Calculated properties

Formula	Symmetry	Case	Functional	Remark	Result
Ga2AlAs3	P3m1	(11-20) surface, 10.1 Å film	r²SCAN+D3(BJ)	-	electron affinity χ 4.3 eV
Cd2Hg6SSeTe6	Pm	-	Stillinger-Weber (force field)	-	volume per atom 32 Å³/atom
indium antimonide (InSb)	-	(110) surface slab, film thickness ~9 Å	DFT-PBEsol	-	ionisation energy 4.6 eV
Ti4Nb3Al9	P4/mmm	neutral Al vacancy (next to 8 Al and 4 Ti), 32-atom cell	DFT-r2SCAN	-	mean outward displacement of first-shell atoms from the defect site 0.000 angstrom; maximum atomic displacement in the host lattice 0.054 angstrom
ScIn3Al2N6	P3m1	V_N^0 (site 2 of 6), relative to the pure elements, supercell of 36 atoms	DFT-r2SCAN	doubtful: it includes the strain energy of another functional's geometry	defect formation energy 2.6 eV
In3Al2GaS3Se3	-	ultrathin sheet	PBE0@PBE	doubtful	electron affinity χ 3.0 eV
MoN	I4/mmm	(110) surface, 8.0 Å film	DFT-PBE	-	average nearest-neighbor distance ⟨dNN⟩ 2.013 angstrom; slab thickness between the outermost nuclei 6.238 angstrom; shortest interatomic distance 1.969 angstrom
B2PSb	P3m1	(11-20) surface, 6.9 Å film	DFT-r2SCAN	doubtful: it includes the strain energy of another functional's geometry	surface energy per unit area 0.9 J/m2